1. GeSiO4 (C2/m), (100) slab, film thickness 13.1 Å: rigid-ion Morse (force field) surface energy 1.5 J/m2
2. HfWC, (11-20)-cut slab, ca. 8 Å thick, outermost hafnium exchanged for tantalum: PBEsol density of states within about 0.2 eV of the Fermi level 0.596 states/eV per atom
3. Pb5S3SeTe (R3m): PBEsol volume 28 Å³/atom
4. CoB (Pnma), (100) slab, film thickness 12.9 Å: PBE (remark: doubtful) density of states within about 0.2 eV of the Fermi level 0.526 states/eV per atom
5. Al12Sb3PAs8 (Cm): LDA (remark: doubtful) mean electron mass 0.11 m_e
6. YScAl2O6 (R3): LDA energy of formation -3.5 eV/atom
7. Ta2AsP, (11-20)-cut slab, ca. 10 Å thick, outermost arsenic exchanged for bismuth: HSE06 (remark: doubtful: the gap is so narrow that the bands may be crossed or inverted) calculated band gap 0.0 eV
8. Mo4Se7Te (P3m1): HSE06@PBE calculated widest gap near the Fermi level 0.997 eV, calculated gap between filled and empty levels 0.997 eV
9. GeSb2Se2Te2 (R3m), isolated sheet, 2-layer: TPSS (remark: doubtful) electron affinity 4.6 eV
10. GaP, (110) slab, film thickness 9.7 Å: revPBE surface energy 0.7 J/m2; vs measured: surface energy = 1.9 J/m² (zinc-blende, (110) face)
11. TaPtAl2 (Pmc2_1), (010) slab, film thickness 5.7 Å: r2SCAN density of states within about 0.2 eV of the Fermi level 0.995 states/eV per atom
12. Ta2NbN3 (P3), neutral missing Nb atom (V_{Nb}) (3-fold site), supercell size: 36 atoms: PBEsol density of states within about 0.4 eV of the Fermi level 0.212 states/eV per atom